1. monoclinic SrMgCu2H6 (C2/c): r²SCAN shifted to the HSE06 gap refractive index for 589 nm light polarised at an angle of 7° to the a-axis 2.38, real part of the refractive index for E ∥ b at 589 nm 2.50, refractive index at 589 nm nearly normal to the ab plane 2.63
2. MnAs2O4 (P42/mbc): r²SCAN+U shifted to the HSE06 gap ordinary refractive index at 589 nm 1.94, refractive index along the c axis at 589 nm 2.04
3. NaDyIn2Cl6 (R3): r²SCAN+rVV10 shifted to the HSE06 gap ordinary refractive index at 589 nm 1.97, refractive index along the c axis at 589 nm 1.96
4. tetragonal Cd4BeTe5 (I-4): r²SCAN shifted to the HSE06 gap+SOC ordinary refractive index at 589 nm 3.01, refractive index along the c axis at 589 nm 3.02
5. CsPuSnI6 (P312): r²SCAN+rVV10 shifted to the HSE06 gap ordinary refractive index at 589 nm 2.09, refractive index along the c axis at 589 nm 2.02
6. LaAtCl2 (P21/m): r²SCAN shifted to the HSE06 gap+SOC refractive index along the a axis at 589 nm 2.18, real part of the refractive index for E ∥ b at 589 nm 2.30, RI (λ = 589 nm, ⊥ ab plane) 2.33
7. rhombohedral K2ZrI6 (R-3): r²SCAN+rVV10 shifted to the HSE06 gap ordinary refractive index at 589 nm 2.31, refractive index along the c axis at 589 nm 2.38
8. trigonal CaIrAsO6 (P-31c): r²SCAN shifted to the HSE06 gap ordinary refractive index at 589 nm 0.73, refractive index along the c axis at 589 nm 2.48
9. trigonal CsTa3O6(SeO3)2 (P-3m1): r²SCAN shifted to the HSE06 gap ordinary refractive index at 589 nm 2.05, refractive index along the c axis at 589 nm 1.86
10. tetragonal KBiCu2F8 (I422): r²SCAN shifted to the HSE06 gap ordinary refractive index at 589 nm 1.59, refractive index along the c axis at 589 nm 1.62
11. monoclinic Pb2Br3F (C2/m): r²SCAN shifted to the HSE06 gap+SOC real part of the refractive index for E ∥ b at 589 nm 2.32, index of refraction at 589 nm for light polarized 5° from the c-axis 2.33, 589 nm index of refraction with vibration direction approximately normal to (100) 2.34
12. monoclinic RbHoSiSe4 (P21/m): r²SCAN+rVV10 shifted to the HSE06 gap index of refraction at 589 nm for light polarized 33° from the c-axis 2.36, real part of the refractive index for E ∥ b at 589 nm 2.44, refractive index for 589 nm light polarised at an angle of 14° to the a-axis 2.49